Simulation summary

According to DFT-LDA, Ni9Al3C (space group P4/mmm) (on the lattice of Ni9Ga3C) has a density of states within about 0.4 eV of the Fermi level of 0.652 states/eV per atom.
At the DFT (PBE) level, Nb3CS2 (space group P-3m1, no. 164) (at p = 9 GPa) shows a density of states within about 0.4 eV of the Fermi level of 0.666 states/eV per atom.
According to DFT (PBE), TaNb3N4 (space group Pmm2, no. 25) has a density of states within about 0.4 eV of the Fermi level of 0.509 states/eV per atom.
At the DFT (PBEsol) level, NbZrSi2O8 (space group I-4m2, no. 119) (+3.6% strain applied along the [001] axis) shows a density of states within about 0.4 eV of the Fermi level of 0.286 states/eV per atom, an energy relative to the unstrained cell of 15.74 meV/atom and a uniaxial stress, positive in tension of 12.65 GPa.
According to DFT (PBE), Fe2WMoO8 (space group P2, no. 3) (biaxially strained by +1.6% in the (010) plane) has a density of states within about 0.4 eV of the Fermi level of 0.478 states/eV per atom, a spin polarisation near the Fermi level of -99.45 %, a largest spin moment on one atom of 3.628 μB, an energy relative to the unstrained cell of 3.846 meV/atom and a mean in-plane stress, positive in tension of 3.587 GPa.
At the DFT (PBEsol) level, Fe2CoNi (space group P4/mmm, no. 123) (at p = 7.5 GPa) shows a density of states within about 0.4 eV of the Fermi level of 1.076 states/eV per atom, a spin polarisation near the Fermi level of -65.49 % and a largest spin moment on one atom of 2.677 μB.
At the r2SCAN meta-GGA level, RuCo2NiSi8 (space group P2/m, no. 10) (biaxially strained by -3.6% in the (100) plane) shows a density of states within about 0.4 eV of the Fermi level of 0.329 states/eV per atom.
According to DFT (PBE), LaNi2Zn (space group P6_3/mmc, no. 194) (remark: doubtful: the average over energy may be far from the value at the Fermi level itself, and can even change the other way) has a density of states within about 0.4 eV of the Fermi level of 0.622 states/eV per atom.
At the DFT (PBEsol) level, PdPt2Si3 (space group P4mm) shows a density of states within about 0.4 eV of the Fermi level of 0.169 states/eV per atom.
According to DFT (PBEsol), rhombohedral Th2Co17 has a density of states within about 0.4 eV of the Fermi level of 1.228 states/eV per atom, a spin polarisation near the Fermi level of -57.90 % and a largest spin moment on one atom of 1.608 μB.
According to DFT (PBE), TiPt6Si6 (space group P6/mmm, no. 191) (at p = 10 GPa) (remark: doubtful) has a density of states within about 0.4 eV of the Fermi level of 0.522 states/eV per atom.
According to DFT (PBE), Pb3P2As4I4 (space group P3m1, no. 156) (remark: doubtful: the average over energy may be far from the value at the Fermi level itself, and can even change the other way) has a density of states within about 0.4 eV of the Fermi level of 0.610 states/eV per atom.
According to DFT (PBE), Ti7CN6 (space group R-3m) (-2.4% uniaxial strain along [0001]) has a density of states within about 0.4 eV of the Fermi level of 0.394 states/eV per atom, an energy relative to the unstrained cell of 7.317 meV/atom and a uniaxial stress, positive in tension of -9.961 GPa.
At the DFT (PBE) level, SnSi5C4Ge2 (space group P3m1, no. 156) shows a density of states within about 0.4 eV of the Fermi level of 0.178 states/eV per atom.
According to DFT (PBEsol), AgMn3Fe2O8 (space group R3m, no. 160) (at p = 3 GPa) has a density of states within about 0.4 eV of the Fermi level of 0.600 states/eV per atom, a spin polarisation near the Fermi level of -77.70 % and a largest spin moment on one atom of 3.755 μB.
At the DFT (PBE) level, WTa3O8 (space group Pmmm, no. 47) (+1.6% strain applied along the [100] axis) shows a density of states within about 0.4 eV of the Fermi level of 0.464 states/eV per atom, an energy relative to the unstrained cell of 2.609 meV/atom and a uniaxial stress, positive in tension of 4.274 GPa.
At the r2SCAN+SOC level, ThCoGa4 (space group Cmcm, no. 63) (-3% strain applied along the [001] axis) (remark: doubtful: the k-mesh, or the interpolation on it, may be too coarse) shows a density of states within about 0.4 eV of the Fermi level of 0.382 states/eV per atom.
According to DFT (PBE), Ti7C3N4 (space group I4mm, no. 107) (at p = 4.5 GPa) has a density of states within about 0.4 eV of the Fermi level of 0.308 states/eV per atom.
At the DFT-LDA level, Y2In3GaAs6 (space group Pmm2, no. 25) (at p = 4 GPa) shows a density of states within about 0.4 eV of the Fermi level of 0.353 states/eV per atom.
According to r2SCAN+D4, Ga2NAs (space group Cm) (+0.5% biaxial strain in the (001) plane) has a density of states within about 0.4 eV of the Fermi level of 0.053 states/eV per atom.
According to rev-vdW-DF2, Ni8GeSi3 (space group Imm2, no. 44) has a density of states within about 0.4 eV of the Fermi level of 0.506 states/eV per atom.
At the DFT-LDA level, In3Al3N4As2 (space group P3m1, no. 156) shows a density of states within about 0.4 eV of the Fermi level of 0.066 states/eV per atom.
According to TPSS, Zr2MoWSi8 (space group C222, no. 21) has a density of states within about 0.4 eV of the Fermi level of 0.307 states/eV per atom.
At the r2SCAN meta-GGA level, W3Hf4MoSi8 (space group Pm, no. 6) (remark: doubtful: it relaxed to a cell whose proportions differ from the given one's by over 8%) shows a density of states within about 0.4 eV of the Fermi level of 0.483 states/eV per atom.
At the DFT (PBEsol) level, TaNb3S8 (space group P2/m) (-1.5% biaxial strain in the (001) plane) shows a density of states within about 0.4 eV of the Fermi level of 0.548 states/eV per atom, an energy relative to the unstrained cell of 4.852 meV/atom and a mean in-plane stress, positive in tension of -2.708 GPa.
According to WC, ZrTa3Nb4N8 (space group P3m1) (+0.75% biaxial strain in the (0001) plane) has a density of states within about 0.4 eV of the Fermi level of 0.247 states/eV per atom.
According to r2SCAN meta-GGA, ZrCSi2Te8 (space group P3m1) has a density of states within about 0.4 eV of the Fermi level of 0.607 states/eV per atom.
According to DFT-LDA, MnZnTiO4 (space group Imma, no. 74) (+1.5% strain applied along the [001] axis) has a density of states within about 0.4 eV of the Fermi level of 0.308 states/eV per atom, a spin polarisation near the Fermi level of 42.93 % and a largest spin moment on one atom of 4.460 μB.
According to r2SCAN meta-GGA, CuBi2O6 (space group P4_2/mnm, no. 136) (remark: doubtful) has a density of states within about 0.4 eV of the Fermi level of 0.450 states/eV per atom.
According to revTPSS, W12TaMo (space group P-1, no. 2) has a density of states within about 0.4 eV of the Fermi level of 0.430 states/eV per atom.
At the DFT-LDA level, W3VS8 (space group Pmm2, no. 25) (-0.8% strain applied along the [100] axis) shows a density of states within about 0.4 eV of the Fermi level of 0.235 states/eV per atom.
At the WC level, Pt4Bi7Sb (space group R3) shows a density of states within about 0.4 eV of the Fermi level of 0.365 states/eV per atom.